Calculated properties

Formula  Theory  Remark  Dissociation energy D_0 [eV]
gas-phase dissociation Ir(OAc)⁻ (rearranged) → Ir⁻ + OAc  ωB97M-V//ωB97X-D3(BJ)  not checked against measurements; a ground state's spin is unsure  3.62
gas-phase cleavage of the Os⁺–I bond in OsI⁺ to give Os⁺ and I  ωB97M-V//ωB97X-D3(BJ)  not checked against measurements; includes a large, rough spin-orbit shift  2.62